Simulation summary

[r2SCAN] NiAgPd2In2 (P3m1, trigonal), +2% biaxial strain in the (11-20) plane: unit-cell edge length a = 4.539 Å, lattice parameter c = 5.679 Å, calculated density = 10.18 g/cm^3, mean nearest-neighbor separation = 2.692 Å, d_min(Ag–first shell) = 2.766 Å, d_max from Ag to its first coordination shell = 3.234 Å
[HSE06] InAl2B2As5 (P1), Cm order with 37% unlike pairs: unit-cell edge length a = 3.769 Å, unit cell dimension b = 5.372 Å, lattice parameter c = 10.24 Å, calculated density = 4.775 g/cm^3, mean nearest-neighbor separation = 2.234 Å
[r2SCAN] HfAgF6 (R-3, rhombohedral): unit-cell edge length a = 5.295 Å, lattice parameter c = 14.96 Å, calculated density = 5.489 g/cm^3, mean nearest-neighbor separation = 2.019 Å
[HSE06] Cs4Pd2Te3Se (Pm): unit-cell edge length a = 7.062 Å, unit cell dimension b = 4.024 Å, lattice parameter c = 13.10 Å, calculated density = 5.379 g/cm^3, mean nearest-neighbor separation = 2.935 Å
[r2SCAN] Zr4SnC2Sb (P-6m2, hexagonal), at 3 GPa: unit-cell edge length a = 3.391 Å, lattice parameter c = 14.22 Å, calculated density = 7.378 g/cm^3, mean nearest-neighbor separation = 2.494 Å, d_min(C–first shell) = 2.312 Å, d_max from C to its first coordination shell = 2.316 Å
[r2SCAN] TaNb3W2Mo6 (Immm, orthorhombic), at 12 GPa: unit-cell edge length a = 4.479 Å, unit cell dimension b = 8.872 Å, lattice parameter c = 9.471 Å, calculated density = 12.38 g/cm^3, mean nearest-neighbor separation = 2.710 Å, d_min(Nb–first shell) = 2.707 Å
[r2SCAN] Sn7Si2C3 (P3m1, trigonal), at 6 GPa: unit-cell edge length a = 3.231 Å, lattice parameter c = 25.91 Å, calculated density = 6.543 g/cm^3, mean nearest-neighbor separation = 2.317 Å, d_min(Sn–first shell) = 2.076 Å, d_max from Sn to its first coordination shell = 3.550 Å
[PBEsol] AgInTe2 (silver indium ditelluride) (P3m1, trigonal), +0.8% biaxial strain in the (0001) plane: unit-cell edge length a = 4.595 Å, lattice parameter c = 7.336 Å, calculated density = 5.915 g/cm^3, mean nearest-neighbor separation = 2.749 Å, d_min(Te–first shell) = 2.707 Å, d_max from Te to its first coordination shell = 2.919 Å [lab value: unstrained AgInTe2 (chalcopyrite, I-42d): density = 6.12 g/cm³ (X-ray)]